Simulation summary

Task: estimate the HSE06 ΔSCF on r2SCAN geometries result for an In atom (neighbours O at 2.18, 2.18, 2.19 and 2.22 Å; H at 1.89 and 2.10 Å; nearest metal Zn at 3.00 Å; 1.89 Å from the defect) at an O vacancy holding two H (charge 0; as two H on metals; the missing O was bonded to 3 In and 1 Zn; nearest metals In at 2.0 Å, Zn at 2.1 Å, In at 2.2 Å, In at 2.3 Å and Zn at 3.6 Å) in amorphous InGaZnO_x (In/Ga/Zn molar ratio 2/1/2) (remark: not checked against measurements; a learned potential made the glass).
Answer: In 3d XPS binding energy shift vs. the mean over In atoms in the defect-free film 0.14 eV